Relaxed structures from a DFT study of SiH3N(CH3)2 adsorbed on Ru/Si-terminated CsCl-type RuSi(110) precovered with 3.1 PF3 per nm²

They can include metastable forms and reference structures, such as a clean host or a free molecule. Learned potentials proposed many of the starting structures, and made any amorphous part.

A slab (C2F9H9NP3Ru32Si33), relaxed in rev-vdW-DF2 with the first 32 atoms held:
89
Lattice="10.1525 0 0 -3.3842 9.5719 0 0 0 27.5" pbc="T T F"
Ru 0.846 1.196 6
Si 3.384 1.196 6
Ru 5.922 1.196 6
Si 8.46 1.196 6
Si 0 3.59 6
Ru 2.538 3.59 6
Si 5.076 3.59 6
Ru 7.614 3.59 6
Ru -0.846 5.982 6
Si 1.692 5.982 6
Ru 4.23 5.982 6
Si 6.768 5.982 6
Si -1.692 8.375 6
Ru 0.846 8.375 6
Si 3.384 8.375 6
Ru 5.922 8.375 6
Si 0 0 8.072
Ru 2.538 0 8.072
Si 5.076 0 8.072
Ru 7.614 0 8.072
Ru -0.846 2.393 8.072
Si 1.692 2.393 8.072
Ru 4.23 2.393 8.072
Si 6.768 2.393 8.072
Si -1.692 4.786 8.072
Ru 0.846 4.786 8.072
Si 3.384 4.786 8.072
Ru 5.922 4.786 8.072
Ru -2.538 7.179 8.072
Si 0 7.179 8.072
Ru 2.538 7.179 8.072
Si 5.076 7.179 8.072
Ru 0.908 1.15 10.144
Si 3.396 1.214 10.13
Ru 5.985 1.15 10.128
Ru 2.466 3.634 10.136
Ru 7.559 3.623 10.134
Ru 4.29 5.929 10.133
Ru 0.793 8.414 10.128
Si 8.479 1.222 10.162
Si -0.017 3.576 10.164
Si 5.06 3.559 10.157
Ru -0.838 5.973 10.169
Si 1.711 6 10.155
Si 6.767 5.979 10.188
Si -1.709 8.359 10.172
Si 3.381 8.358 10.151
Ru 5.901 8.387 10.165
Ru -0.832 2.408 12.094
Ru 4.197 2.362 12.066
Ru 2.573 7.186 12.073
Si 10.117 0.051 12.228
Si 1.683 2.371 12.245
Si 6.773 2.392 12.22
Si -1.686 4.785 12.247
Si 3.392 4.786 12.211
Si 0.078 7.169 12.175
Si 5.065 7.177 12.236
Si 1.677 9.561 12.218
Ru 5.923 4.738 12.344
Ru 7.571 7.198 12.256
Ru 7.588 0.022 12.355
Ru 0.848 4.812 12.359
Ru -0.849 9.518 12.368
H 2.903 0.267 13.964
H 7.54 7.089 13.957
Si -1.442 8.317 14.348
P 7.419 0.009 14.551
P 5.791 4.648 14.559
P 1.095 4.782 14.552
H 0.822 1.374 14.939
H -0.458 7.365 14.937
F 2.076 3.734 15.233
F 2.653 9.239 15.245
F 5.274 3.325 15.253
F 4.864 5.659 15.35
F 1.667 6.053 15.298
F 7.714 1.335 15.367
F 7.086 4.849 15.448
F 4.922 8.605 15.426
F -0.142 4.514 15.501
N -2.17 9.03 15.729
C 0.827 0.847 15.902
H -0.181 0.925 16.34
H 1.531 1.371 16.576
H -1.956 7.204 16.772
C -2.332 8.224 16.933
H 6.757 8.156 17.222
H -1.773 8.668 17.776

A slab (C2F9H9NP3Ru32Si33), relaxed in rev-vdW-DF2 with the first 32 atoms held:
89
Lattice="10.1525 0 0 -3.3842 9.5719 0 0 0 27.5" pbc="T T F"
Ru 0.846 1.196 6
Si 3.384 1.196 6
Ru 5.922 1.196 6
Si 8.46 1.196 6
Si 0 3.59 6
Ru 2.538 3.59 6
Si 5.076 3.59 6
Ru 7.614 3.59 6
Ru -0.846 5.982 6
Si 1.692 5.982 6
Ru 4.23 5.982 6
Si 6.768 5.982 6
Si -1.692 8.375 6
Ru 0.846 8.375 6
Si 3.384 8.375 6
Ru 5.922 8.375 6
Si 0 0 8.072
Ru 2.538 0 8.072
Si 5.076 0 8.072
Ru 7.614 0 8.072
Ru -0.846 2.393 8.072
Si 1.692 2.393 8.072
Ru 4.23 2.393 8.072
Si 6.768 2.393 8.072
Si -1.692 4.786 8.072
Ru 0.846 4.786 8.072
Si 3.384 4.786 8.072
Ru 5.922 4.786 8.072
Ru -2.538 7.179 8.072
Si 0 7.179 8.072
Ru 2.538 7.179 8.072
Si 5.076 7.179 8.072
Ru 5.978 1.146 10.133
Ru 2.485 3.627 10.124
Ru -0.794 5.944 10.134
Ru 4.296 5.934 10.126
Si 1.697 5.999 10.127
Ru 0.775 8.421 10.133
Ru 5.864 8.41 10.134
Ru 0.854 1.185 10.172
Si 3.404 1.218 10.157
Si 8.459 1.192 10.184
Si -0.016 3.576 10.172
Si 5.076 3.574 10.153
Ru 7.6 3.595 10.173
Si 6.79 6.007 10.164
Si 3.365 8.344 10.155
Si -1.708 8.36 10.161
Ru 4.257 2.413 12.076
Ru 2.509 7.137 12.059
Ru -2.528 7.205 12.095
Si 5.084 0.001 12.206
Si 1.764 2.384 12.182
Si 6.759 2.39 12.238
Si 3.364 4.769 12.217
Si -0.013 7.162 12.243
Si 5.079 7.175 12.213
Si -3.376 9.564 12.246
Ru 9.288 2.39 12.272
Ru 0.814 4.748 12.326
Si 8.421 4.841 12.254
Ru 4.211 9.526 12.34
Ru 2.561 0.022 12.359
Ru 5.916 4.806 12.35
H 1.162 5.006 13.95
H 9.224 2.249 13.979
Si 0.119 3.57 14.307
P 5.699 4.844 14.548
P 2.788 0.063 14.555
P 4.104 9.367 14.551
H 1.147 2.763 15.039
H -0.391 6.357 15.041
F 4.264 5.032 15.199
F 3.588 8.026 15.211
F 3.296 1.382 15.264
F 0.435 8.659 15.266
F 6.578 0.786 15.384
F 6.118 3.596 15.419
F 6.428 5.965 15.393
F 5.412 9.529 15.431
N -0.896 4.36 15.482
F -1.823 9.336 15.506
C -0.598 5.724 15.912
H 8.585 2.506 16.262
H -1.468 6.145 16.439
C 8.875 3.507 16.61
H 0.275 5.777 16.594
H 8.011 3.945 17.134
H -0.453 3.393 17.342

A slab (C2F9H9NP3Ru32Si33), relaxed in rev-vdW-DF2 with the first 32 atoms held:
89
Lattice="10.1525 0 0 -3.3842 9.5719 0 0 0 27.5" pbc="T T F"
Ru 0.846 1.196 6
Si 3.384 1.196 6
Ru 5.922 1.196 6
Si 8.46 1.196 6
Si 0 3.59 6
Ru 2.538 3.59 6
Si 5.076 3.59 6
Ru 7.614 3.59 6
Ru -0.846 5.982 6
Si 1.692 5.982 6
Ru 4.23 5.982 6
Si 6.768 5.982 6
Si -1.692 8.375 6
Ru 0.846 8.375 6
Si 3.384 8.375 6
Ru 5.922 8.375 6
Si 0 0 8.072
Ru 2.538 0 8.072
Si 5.076 0 8.072
Ru 7.614 0 8.072
Ru -0.846 2.393 8.072
Si 1.692 2.393 8.072
Ru 4.23 2.393 8.072
Si 6.768 2.393 8.072
Si -1.692 4.786 8.072
Ru 0.846 4.786 8.072
Si 3.384 4.786 8.072
Ru 5.922 4.786 8.072
Ru -2.538 7.179 8.072
Si 0 7.179 8.072
Ru 2.538 7.179 8.072
Si 5.076 7.179 8.072
Ru 0.776 1.249 10.13
Si 3.383 1.189 10.122
Ru 5.929 1.199 10.07
Si 8.447 1.183 10.133
Ru 2.497 3.627 10.11
Ru 0.915 8.326 10.121
Si 0.003 3.608 10.177
Si 5.05 3.561 10.169
Ru 7.604 3.597 10.187
Ru -0.873 6 10.177
Si 1.701 5.988 10.169
Ru 4.246 5.984 10.184
Si 6.762 5.981 10.18
Ru 5.99 8.336 10.152
Si -1.677 8.392 10.157
Si 3.411 8.409 10.164
Ru 2.568 0.002 12.048
Ru 7.643 0.046 12.091
Ru 4.195 2.336 12.07
Si 0.025 0.047 12.213
Si 6.731 2.34 12.206
Si 3.344 4.743 12.194
Ru 0.862 4.808 12.243
Si 8.395 4.816 12.196
Si 0.013 7.202 12.198
Si 5.087 7.184 12.228
Si 5.071 0.021 12.286
Si 1.731 2.34 12.268
Ru 2.582 7.228 12.332
Ru -0.804 2.431 12.367
Ru 5.86 4.72 12.369
Ru -2.541 7.201 12.392
H 0.851 4.978 13.926
H 8.912 2.166 13.958
Si -0.17 3.619 14.345
P 5.59 4.381 14.537
P 2.59 7.378 14.537
P -2.411 7.566 14.574
H 1.178 1.113 14.823
H -1.154 4.505 15.001
F 4.344 3.54 15.052
F -1.242 8.476 15.124
F 1.38 8.042 15.31
F 3.735 8.184 15.267
F 6.56 8.31 15.321
F 6.668 3.604 15.4
F 2.652 6.065 15.423
F 5.39 5.605 15.522
F -2.22 6.409 15.638
C 1.406 1.702 15.716
N 0.688 2.959 15.677
H 2.501 1.846 15.757
H 1.101 1.117 16.603
H 0.272 4.687 16.823
C 0.863 3.763 16.881
H 1.923 4.039 17.025
H 0.531 3.195 17.768

A slab (C2F9H9NP3Ru32Si33), relaxed in rev-vdW-DF2 with the first 32 atoms held:
89
Lattice="10.1525 0 0 -3.3842 9.5719 0 0 0 27.5" pbc="T T F"
Ru 0.846 1.196 6
Si 3.384 1.196 6
Ru 5.922 1.196 6
Si 8.46 1.196 6
Si 0 3.59 6
Ru 2.538 3.59 6
Si 5.076 3.59 6
Ru 7.614 3.59 6
Ru -0.846 5.982 6
Si 1.692 5.982 6
Ru 4.23 5.982 6
Si 6.768 5.982 6
Si -1.692 8.375 6
Ru 0.846 8.375 6
Si 3.384 8.375 6
Ru 5.922 8.375 6
Si 0 0 8.072
Ru 2.538 0 8.072
Si 5.076 0 8.072
Ru 7.614 0 8.072
Ru -0.846 2.393 8.072
Si 1.692 2.393 8.072
Ru 4.23 2.393 8.072
Si 6.768 2.393 8.072
Si -1.692 4.786 8.072
Ru 0.846 4.786 8.072
Si 3.384 4.786 8.072
Ru 5.922 4.786 8.072
Ru -2.538 7.179 8.072
Si 0 7.179 8.072
Ru 2.538 7.179 8.072
Si 5.076 7.179 8.072
Ru 0.776 1.249 10.13
Si 3.384 1.19 10.122
Ru 5.929 1.199 10.07
Si 8.447 1.183 10.133
Ru 2.497 3.627 10.11
Ru 0.915 8.326 10.121
Si 0.003 3.608 10.177
Si 5.05 3.562 10.168
Ru 7.604 3.597 10.187
Ru -0.874 6 10.177
Si 1.701 5.988 10.17
Ru 4.246 5.984 10.185
Si 6.762 5.981 10.179
Ru 5.989 8.337 10.152
Si -1.678 8.392 10.157
Si 3.411 8.408 10.164
Ru 2.569 0.004 12.048
Ru 7.641 0.045 12.091
Ru 4.196 2.337 12.07
Si 0.025 0.049 12.213
Si 6.732 2.341 12.205
Si 3.344 4.742 12.194
Ru 0.861 4.806 12.244
Si 8.393 4.818 12.194
Si 0.012 7.202 12.198
Si 5.087 7.184 12.229
Si 5.071 0.021 12.288
Si 1.731 2.341 12.268
Ru 2.58 7.225 12.334
Ru -0.805 2.428 12.367
Ru 5.862 4.722 12.368
Ru -2.54 7.205 12.392
H 0.84 4.982 13.927
H 8.906 2.161 13.955
Si -0.19 3.629 14.344
P 5.591 4.387 14.537
P 2.584 7.364 14.539
P -2.413 7.587 14.572
H 1.26 1.181 14.833
H -1.187 4.515 14.98
F 4.34 3.557 15.054
F -1.253 8.515 15.112
F 1.363 8.009 15.312
F 3.717 8.179 15.275
F 6.552 8.325 15.316
F 6.663 3.602 15.401
F 2.659 6.047 15.419
F 5.404 5.614 15.52
F -2.207 6.441 15.645
C 1.418 1.763 15.747
N 0.646 2.987 15.699
H 2.502 1.958 15.838
H 1.104 1.147 16.609
H 0.128 4.686 16.848
C 0.753 3.785 16.915
H 1.797 4.102 17.092
H 0.42 3.195 17.786

A slab (C2F9H9NP3Ru32Si33), relaxed in rev-vdW-DF2 with the first 32 atoms held:
89
Lattice="10.1525 0 0 -3.3842 9.5719 0 0 0 27.5" pbc="T T F"
Ru 0.846 1.196 6
Si 3.384 1.196 6
Ru 5.922 1.196 6
Si 8.46 1.196 6
Si 0 3.59 6
Ru 2.538 3.59 6
Si 5.076 3.59 6
Ru 7.614 3.59 6
Ru -0.846 5.982 6
Si 1.692 5.982 6
Ru 4.23 5.982 6
Si 6.768 5.982 6
Si -1.692 8.375 6
Ru 0.846 8.375 6
Si 3.384 8.375 6
Ru 5.922 8.375 6
Si 0 0 8.072
Ru 2.538 0 8.072
Si 5.076 0 8.072
Ru 7.614 0 8.072
Ru -0.846 2.393 8.072
Si 1.692 2.393 8.072
Ru 4.23 2.393 8.072
Si 6.768 2.393 8.072
Si -1.692 4.786 8.072
Ru 0.846 4.786 8.072
Si 3.384 4.786 8.072
Ru 5.922 4.786 8.072
Ru -2.538 7.179 8.072
Si 0 7.179 8.072
Ru 2.538 7.179 8.072
Si 5.076 7.179 8.072
Ru 0.844 1.203 10.085
Si -0.012 3.575 10.133
Ru 7.613 3.589 10.083
Ru 4.195 6.01 10.135
Ru 0.894 8.342 10.132
Si -1.684 8.399 10.147
Si 3.373 1.183 10.16
Ru 5.92 1.194 10.171
Si 8.475 1.219 10.162
Ru 2.541 3.591 10.172
Si 5.088 3.61 10.155
Ru -0.86 5.99 10.163
Si 1.702 5.984 10.168
Si 6.75 5.963 10.162
Si 3.393 8.376 10.172
Ru 5.928 8.374 10.175
Ru 2.533 0.005 12.092
Ru -0.833 2.425 12.099
Ru 5.926 4.776 12.108
Si 0.042 0.025 12.197
Si 1.674 2.391 12.23
Si 6.771 2.432 12.198
Si 8.437 4.764 12.212
Si -0.04 7.237 12.178
Si 5.07 7.161 12.235
Si 1.689 9.527 12.221
Ru 7.646 0.047 12.332
Ru 4.223 2.361 12.332
Si 3.43 4.743 12.253
Ru 0.854 4.813 12.294
Ru 2.565 7.154 12.289
Ru 7.601 7.17 12.34
H 0.425 4.643 13.91
H 2.659 7.279 14
Si 1.508 6.051 14.284
P 7.853 0.355 14.517
P 4.118 2.145 14.523
P 7.636 7.112 14.54
H 0.46 6.912 14.923
F 9.291 0.371 15.191
F 4.681 0.828 15.212
F 7.369 1.713 15.185
F 2.717 2.104 15.254
F -1.927 5.854 15.307
F 6.278 7.167 15.358
F -1.758 8.232 15.353
F 4.836 3.181 15.471
N 2.372 5.21 15.542
H 4.142 6.348 15.506
F 3.78 8.951 15.553
H 0.747 3.902 15.933
C 3.469 5.883 16.233
C 1.5 4.494 16.476
H 4.048 5.142 16.807
H 3.118 6.663 16.937
H 2.101 3.798 17.082
H 0.969 5.18 17.165

A slab (C2F9H9NP3Ru32Si33), relaxed in rev-vdW-DF2 with the first 32 atoms held:
89
Lattice="10.1525 0 0 -3.3842 9.5719 0 0 0 27.5" pbc="T T F"
Ru 0.846 1.196 6
Si 3.384 1.196 6
Ru 5.922 1.196 6
Si 8.46 1.196 6
Si 0 3.59 6
Ru 2.538 3.59 6
Si 5.076 3.59 6
Ru 7.614 3.59 6
Ru -0.846 5.982 6
Si 1.692 5.982 6
Ru 4.23 5.982 6
Si 6.768 5.982 6
Si -1.692 8.375 6
Ru 0.846 8.375 6
Si 3.384 8.375 6
Ru 5.922 8.375 6
Si 0 0 8.072
Ru 2.538 0 8.072
Si 5.076 0 8.072
Ru 7.614 0 8.072
Ru -0.846 2.393 8.072
Si 1.692 2.393 8.072
Ru 4.23 2.393 8.072
Si 6.768 2.393 8.072
Si -1.692 4.786 8.072
Ru 0.846 4.786 8.072
Si 3.384 4.786 8.072
Ru 5.922 4.786 8.072
Ru -2.538 7.179 8.072
Si 0 7.179 8.072
Ru 2.538 7.179 8.072
Si 5.076 7.179 8.072
Ru 0.843 1.199 10.093
Ru 5.863 1.23 10.131
Ru 2.594 3.555 10.13
Ru 7.622 3.585 10.086
Ru -0.899 6.028 10.135
Ru 4.172 6.022 10.146
Ru 5.973 8.333 10.128
Si 3.364 1.175 10.172
Si 8.466 1.202 10.164
Si 0 3.587 10.168
Si 5.094 3.607 10.158
Si 1.673 5.959 10.178
Si 6.757 5.959 10.16
Ru 0.903 8.333 10.154
Si -1.678 8.4 10.172
Si 3.401 8.402 10.172
Ru 7.633 0.03 12.089
Ru -0.844 2.397 12.126
Ru 0.829 4.766 12.098
Ru 5.928 4.778 12.096
Ru -0.848 9.57 12.124
Si 5.094 0.003 12.219
Si 3.356 4.768 12.208
Si -0.008 7.156 12.232
Si 5.074 7.208 12.196
Si -0.003 0.033 12.272
Si 1.666 2.389 12.281
Ru 4.234 2.404 12.326
Si 6.801 2.393 12.258
Si -1.682 4.763 12.27
Ru 7.592 7.172 12.331
Ru 2.553 7.177 12.369
P 4.354 2.465 14.532
P 7.448 7.076 14.538
P 2.615 7.185 14.581
F 5.2 3.606 15.223
F 6.415 6.068 15.184
F 4.992 1.253 15.324
F 3.653 8.119 15.323
F 3.049 2.635 15.405
F 2.943 5.852 15.368
F -1.456 6.658 15.404
F 1.339 7.596 15.418
F 7.011 8.346 15.371
H -0.728 9.508 15.856
Si 2.443 0.027 17.344
H 1.299 0.953 17.584
H 5.794 0.084 17.729
H -1.236 8.215 17.819
H 4.79 2.472 17.887
N 3.792 0.619 18.242
H 1.362 8.312 18.261
H 3.078 2.596 18.378
C 1.596 9.374 18.425
C 4.005 2.026 18.529
H 1.983 9.482 19.455
H 4.325 2.16 19.578

A slab (C2F9H9NP3Ru32Si33), relaxed in rev-vdW-DF2 with the first 32 atoms held:
89
Lattice="10.1525 0 0 -3.3842 9.5719 0 0 0 25" pbc="T T F"
Ru 0.846 1.196 6
Si 3.384 1.196 6
Ru 5.922 1.196 6
Si 8.46 1.196 6
Si 0 3.59 6
Ru 2.538 3.59 6
Si 5.076 3.59 6
Ru 7.614 3.59 6
Ru -0.846 5.982 6
Si 1.692 5.982 6
Ru 4.23 5.982 6
Si 6.768 5.982 6
Si -1.692 8.375 6
Ru 0.846 8.375 6
Si 3.384 8.375 6
Ru 5.922 8.375 6
Si 0 0 8.072
Ru 2.538 0 8.072
Si 5.076 0 8.072
Ru 7.614 0 8.072
Ru -0.846 2.393 8.072
Si 1.692 2.393 8.072
Ru 4.23 2.393 8.072
Si 6.768 2.393 8.072
Si -1.692 4.786 8.072
Ru 0.846 4.786 8.072
Si 3.384 4.786 8.072
Ru 5.922 4.786 8.072
Ru -2.538 7.179 8.072
Si 0 7.179 8.072
Ru 2.538 7.179 8.072
Si 5.076 7.179 8.072
Ru 0.83 1.208 10.096
Ru 5.865 1.232 10.134
Ru 2.599 3.554 10.132
Ru 7.632 3.578 10.096
Ru -0.903 6.029 10.133
Ru 0.902 8.335 10.148
Ru 5.974 8.333 10.134
Si 3.368 1.179 10.165
Si 8.462 1.197 10.174
Si -0.002 3.585 10.171
Si 5.095 3.609 10.166
Si 1.677 5.96 10.174
Ru 4.175 6.022 10.15
Si 6.756 5.962 10.166
Si -1.682 8.401 10.165
Si 3.401 8.399 10.173
Ru 2.539 0.008 12.106
Ru 7.623 0.015 12.098
Ru 0.831 4.77 12.091
Ru 5.936 4.784 12.108
Ru -0.84 2.39 12.156
Si 3.366 4.769 12.219
Si -0.013 7.158 12.213
Si 5.069 7.19 12.227
Si 1.706 9.57 12.222
Si -0.007 0.019 12.257
Si 1.677 2.394 12.261
Ru 4.233 2.395 12.338
Si 6.787 2.39 12.258
Si 8.464 4.773 12.251
Ru 7.607 7.192 12.341
Ru 2.533 7.171 12.367
H -0.765 2.565 14.406
P 4.267 2.389 14.549
P 2.461 7.119 14.576
P -2.525 7.212 14.553
H 8.645 0.342 15.183
F 4.755 1.102 15.337
F 5.168 3.439 15.319
F 1.075 7.281 15.326
F -1.97 8.483 15.314
F 2.937 2.622 15.373
F 2.949 5.833 15.359
F -1.712 6.124 15.365
F 6.272 7.069 15.361
F 3.264 8.182 15.424
C -0.904 2.91 15.482
H 8.199 3.266 15.531
H -0.223 3.759 15.631
C 8.619 0.71 16.228
H 7.57 0.987 16.448
N -0.632 1.836 16.383
H 5.521 9.45 16.887
H 1.239 3.184 17.579
H 1.292 0.731 17.827
Si 0.43 1.947 17.755
H -0.335 2.028 19.04

A slab (F9P3Ru32Si32), relaxed in rev-vdW-DF2 with the first 32 atoms held:
76
Lattice="10.1525 0 0 -3.3842 9.5719 0 0 0 27.5" pbc="T T F"
Ru 0.846 1.196 6
Si 3.384 1.196 6
Ru 5.922 1.196 6
Si 8.46 1.196 6
Si 0 3.59 6
Ru 2.538 3.59 6
Si 5.076 3.59 6
Ru 7.614 3.59 6
Ru -0.846 5.982 6
Si 1.692 5.982 6
Ru 4.23 5.982 6
Si 6.768 5.982 6
Si -1.692 8.375 6
Ru 0.846 8.375 6
Si 3.384 8.375 6
Ru 5.922 8.375 6
Si 0 0 8.072
Ru 2.538 0 8.072
Si 5.076 0 8.072
Ru 7.614 0 8.072
Ru -0.846 2.393 8.072
Si 1.692 2.393 8.072
Ru 4.23 2.393 8.072
Si 6.768 2.393 8.072
Si -1.692 4.786 8.072
Ru 0.846 4.786 8.072
Si 3.384 4.786 8.072
Ru 5.922 4.786 8.072
Ru -2.538 7.179 8.072
Si 0 7.179 8.072
Ru 2.538 7.179 8.072
Si 5.076 7.179 8.072
Ru 0.898 1.153 10.131
Ru 5.98 1.155 10.148
Ru 2.533 3.593 10.089
Ru 7.555 3.625 10.132
Ru 4.288 5.949 10.131
Ru -0.84 5.978 10.088
Ru 0.794 8.42 10.132
Ru 5.866 8.415 10.147
Si 3.397 1.221 10.167
Si 8.478 1.221 10.174
Si 0.003 3.593 10.165
Si 5.058 3.572 10.166
Si 1.689 5.978 10.167
Si 6.787 6.003 10.166
Si -1.703 8.353 10.165
Si 3.367 8.351 10.177
Ru -0.83 2.419 12.092
Ru 4.232 2.4 12.109
Ru 0.846 4.783 12.126
Ru -2.528 7.179 12.107
Ru 2.519 7.156 12.095
Si 0 0.02 12.214
Si 6.786 2.399 12.214
Si 5.051 7.165 12.215
Si 1.686 9.545 12.214
Ru 2.536 0.006 12.333
Si 1.684 2.417 12.273
Si -1.666 4.786 12.271
Si 3.354 4.78 12.27
Ru 5.925 4.795 12.333
Si 0.004 7.147 12.267
Ru 4.236 9.571 12.363
P 5.962 4.825 14.55
P 2.567 0.008 14.551
P 7.61 0.03 14.581
F 8.497 1.087 15.343
F 3.127 1.275 15.309
F 6.507 3.575 15.347
F 6.821 5.93 15.282
F 0.004 8.486 15.338
F 6.259 0.29 15.358
F 4.628 5.02 15.368
F 4.68 8.321 15.386
F -2.17 9.432 15.354
